Computed values

With LAK, we obtain for Ti2CaSrO6 (space group P4/mmm, tetragonal) (lattice fixed to that of BaCaTi2O6) a computed minimum direct band gap of 2.660 eV.

Calculations on Ga5InP3As3 (space group Pm, monoclinic) (ε_[001] = +1%, uniaxial) with PBE0@PBE yield a computed minimum direct band gap of 2.099 eV.

Calculations on paraelectric LiNbO3 (space group R-3c) with HSE06@PBE yield a computed minimum direct band gap of 4.613 eV. In the lab, LiNbO3 (R3c) shows a smallest direct gap of 4.3 eV (single crystal, 298 K, direct transition).

With HSE06@PBE, we obtain for CaC2 (space group R-3m, rhombohedral) a computed minimum direct band gap of 5.228 eV.